DFT results

formula, system, functional, remark, result
two-atom system of uncharged Ni and Nb in free space, "lowest electronic state found, relative to the separated-atom limit", scalar-relativistic MP2, "not checked against measurements; less sure, as one determinant describes the pair poorly", interaction energy (0.8 Å apart) 300.9 eV; interaction energy (0.9 Å apart) 174.7 eV; interaction energy (1 Å apart) 103.6 eV
two-atom system of uncharged Ga and Zr in free space, "lowest electronic state found, relative to the separated-atom limit", scalar-relativistic r²SCAN, not checked against measurements, interaction energy (0.7 Å apart) 590.2 eV; interaction energy (0.8 Å apart) 348.2 eV; interaction energy (0.9 Å apart) 217.0 eV
two-atom system of uncharged Ti and Kr in free space, "lowest electronic state found, relative to the separated-atom limit", scalar-relativistic r²SCAN, not checked against measurements, interaction energy (0.25 Å apart) 8474.8 eV; interaction energy (0.3 Å apart) 5550.9 eV; interaction energy (0.35 Å apart) 3858.7 eV; interaction energy (0.4 Å apart) 2668.2 eV; interaction energy (0.45 Å apart) 1874.7 eV; interaction energy (0.5 Å apart) 1360.4 eV
two-atom system of uncharged Mg and Kr in free space, "lowest electronic state found, relative to the separated-atom limit", scalar-relativistic r²SCAN, not checked against measurements, interaction energy (0.2 Å apart) 8259.5 eV; interaction energy (0.25 Å apart) 5179.7 eV; interaction energy (0.3 Å apart) 3388.3 eV; interaction energy (0.35 Å apart) 2306.0 eV; interaction energy (0.4 Å apart) 1633.5 eV; interaction energy (0.45 Å apart) 1200.4 eV
two-atom system of uncharged Zn and Sn in free space, "lowest electronic state found, relative to the separated-atom limit", scalar-relativistic Hartree-Fock, not checked against measurements, interaction energy (0.7 Å apart) 699.3 eV; interaction energy (0.8 Å apart) 432.6 eV; interaction energy (0.9 Å apart) 275.9 eV; interaction energy (1 Å apart) 172.5 eV; interaction energy (1.1 Å apart) 107.7 eV; interaction energy (1.2 Å apart) 68.58 eV
two-atom system of uncharged V and Ir in free space, "lowest electronic state found, relative to the separated-atom limit", scalar-relativistic CCSD(T), "not checked against measurements; lacks spin-orbit coupling, which matters here", interaction energy (1.6 Å apart) 0.148 eV
two-atom system of uncharged Cu and Ir in free space, "lowest electronic state found, relative to the separated-atom limit", scalar-relativistic Hartree-Fock, "not checked against measurements; lacks spin-orbit coupling, which matters here", interaction energy (1.6 Å apart) 11.57 eV; interaction energy (1.8 Å apart) 4.616 eV; interaction energy (2 Å apart) 1.585 eV; interaction energy (2.2 Å apart) 0.305 eV
two-atom system of uncharged As and Ru in free space, "lowest electronic state found, relative to the separated-atom limit", scalar-relativistic LDA, not checked against measurements, interaction energy (1.3 Å apart) 34.80 eV; interaction energy (1.4 Å apart) 19.38 eV; interaction energy (1.5 Å apart) 9.600 eV; interaction energy (1.6 Å apart) 3.432 eV; interaction energy (1.8 Å apart) -2.647 eV; interaction energy (2 Å apart) -4.431 eV
two-atom system of uncharged Au and Hg in free space, "lowest electronic state found, relative to the separated-atom limit", scalar-relativistic LDA, not checked against measurements, interaction energy (0.45 Å apart) 8210.9 eV; interaction energy (0.5 Å apart) 5702.0 eV; interaction energy (0.6 Å apart) 2979.3 eV; interaction energy (0.7 Å apart) 1675.2 eV; interaction energy (0.8 Å apart) 983.1 eV; interaction energy (0.9 Å apart) 597.5 eV
an isolated pair of neutral Xe and Bi atoms, "lowest electronic state found, relative to the separate atoms", scalar-relativistic r²SCAN, "not checked against measurements; lacks spin-orbit coupling, which matters here", interaction energy (1.2 Å apart) 178.5 eV; interaction energy (1.3 Å apart) 122.8 eV; interaction energy (1.4 Å apart) 85.92 eV; interaction energy (1.5 Å apart) 60.85 eV; interaction energy (1.6 Å apart) 43.39 eV; interaction energy (1.8 Å apart) 22.27 eV
two-atom system of uncharged V and Br in free space, "lowest electronic state found, relative to the separated-atom limit", scalar-relativistic CCSD(T), "not checked against measurements; less sure, as one determinant describes the pair poorly", interaction energy (1.6 Å apart) 6.391 eV; interaction energy (2 Å apart) -2.337 eV
an isolated pair of neutral Cs and Pt atoms, "lowest electronic state found, relative to the separate atoms", scalar-relativistic PBE0, not checked against measurements, interaction energy (0.9 Å apart) 548.6 eV; interaction energy (1 Å apart) 344.3 eV; interaction energy (1.1 Å apart) 216.7 eV
two-atom system of uncharged Sn and Pt in free space, "lowest electronic state found, relative to the separated-atom limit", scalar-relativistic PBE0, "not checked against measurements; lacks spin-orbit coupling, which matters here", interaction energy (1.1 Å apart) 200.1 eV; interaction energy (1.2 Å apart) 129.2 eV; interaction energy (1.3 Å apart) 83.46 eV; interaction energy (1.4 Å apart) 52.77 eV; interaction energy (1.5 Å apart) 32.16 eV; interaction energy (1.6 Å apart) 18.61 eV
two-atom system of uncharged Al and Au in free space, "lowest electronic state found, relative to the separated-atom limit", scalar-relativistic r²SCAN, not checked against measurements, interaction energy (0.25 Å apart) 9633.0 eV; interaction energy (0.3 Å apart) 6171.7 eV; interaction energy (0.35 Å apart) 4156.2 eV; interaction energy (0.4 Å apart) 2901.1 eV; interaction energy (0.45 Å apart) 2069.3 eV; interaction energy (0.5 Å apart) 1500.9 eV
an isolated pair of neutral Si and Sc atoms, "lowest electronic state found, relative to the separate atoms", scalar-relativistic LDA, not checked against measurements, interaction energy (1 Å apart) 72.19 eV; interaction energy (1.1 Å apart) 44.84 eV; interaction energy (1.2 Å apart) 27.50 eV; interaction energy (1.3 Å apart) 16.76 eV; interaction energy (1.4 Å apart) 10.01 eV; interaction energy (1.5 Å apart) 5.675 eV
two-atom system of uncharged Si and Se in free space, "lowest electronic state found, relative to the separated-atom limit", scalar-relativistic CCSD(T), not checked against measurements, interaction energy (0.5 Å apart) 969.3 eV; interaction energy (0.6 Å apart) 551.0 eV; interaction energy (0.7 Å apart) 316.7 eV; interaction energy (0.8 Å apart) 192.7 eV; interaction energy (0.9 Å apart) 123.4 eV; interaction energy (1 Å apart) 81.38 eV
two-atom system of uncharged Cl and Ge in free space, "lowest electronic state found, relative to the separated-atom limit", scalar-relativistic PBE0, not checked against measurements, interaction energy (0.5 Å apart) 1067.9 eV; interaction energy (0.6 Å apart) 582.0 eV; interaction energy (0.7 Å apart) 334.0 eV; interaction energy (0.8 Å apart) 205.4 eV; interaction energy (0.9 Å apart) 132.7 eV; interaction energy (1 Å apart) 87.33 eV
two-atom system of uncharged Se and Au in free space, "lowest electronic state found, relative to the separated-atom limit", scalar-relativistic ωB97M-V, not checked against measurements, interaction energy (0.35 Å apart) 9201.7 eV; interaction energy (0.4 Å apart) 6334.2 eV; interaction energy (0.45 Å apart) 4471.7 eV; interaction energy (0.5 Å apart) 3186.9 eV; interaction energy (0.6 Å apart) 1678.8 eV; interaction energy (0.7 Å apart) 955.6 eV
an isolated pair of neutral Sc and Hg atoms, "lowest electronic state found, relative to the separate atoms", scalar-relativistic Hartree-Fock, not checked against measurements, interaction energy (2.2 Å apart) 3.102 eV; interaction energy (2.4 Å apart) 1.838 eV; interaction energy (2.6 Å apart) 1.171 eV; interaction energy (2.8 Å apart) 0.700 eV
two-atom system of uncharged F and Xe in free space, "lowest electronic state found, relative to the separated-atom limit", scalar-relativistic r²SCAN, not checked against measurements, interaction energy (1.1 Å apart) 48.44 eV; interaction energy (1.2 Å apart) 29.42 eV; interaction energy (1.3 Å apart) 17.91 eV; interaction energy (1.4 Å apart) 10.89 eV; interaction energy (1.5 Å apart) 6.563 eV; interaction energy (1.6 Å apart) 3.845 eV
two-atom system of uncharged Ti and Nb in free space, "lowest electronic state found, relative to the separated-atom limit", scalar-relativistic ωB97M-V, not checked against measurements, interaction energy (0.25 Å apart) 9411.9 eV; interaction energy (0.3 Å apart) 6249.1 eV; interaction energy (0.35 Å apart) 4234.2 eV; interaction energy (0.4 Å apart) 2924.2 eV; interaction energy (0.45 Å apart) 2095.9 eV; interaction energy (0.5 Å apart) 1542.4 eV
two-atom system of uncharged Co and Lu in free space, "lowest electronic state found, relative to the separated-atom limit", scalar-relativistic CCSD(T), not checked against measurements, interaction energy (0.3 Å apart) 10473.9 eV; interaction energy (0.35 Å apart) 6934.7 eV; interaction energy (0.4 Å apart) 4669.1 eV; interaction energy (1.6 Å apart) 2.227 eV; interaction energy (1.8 Å apart) -0.682 eV; interaction energy (2 Å apart) -1.327 eV
an isolated pair of neutral Zn and Sb atoms, "lowest electronic state found, relative to the separate atoms", scalar-relativistic Hartree-Fock, not checked against measurements, interaction energy (0.7 Å apart) 721.2 eV; interaction energy (0.8 Å apart) 446.8 eV; interaction energy (0.9 Å apart) 278.7 eV; interaction energy (1 Å apart) 171.9 eV; interaction energy (1.1 Å apart) 107.5 eV; interaction energy (1.2 Å apart) 68.97 eV
two-atom system of uncharged I and W in free space, "lowest electronic state found, relative to the separated-atom limit", scalar-relativistic MP2, "not checked against measurements; lacks spin-orbit coupling, which matters here", interaction energy (2 Å apart) 1.432 eV; interaction energy (2.2 Å apart) -1.789 eV; interaction energy (2.4 Å apart) -2.973 eV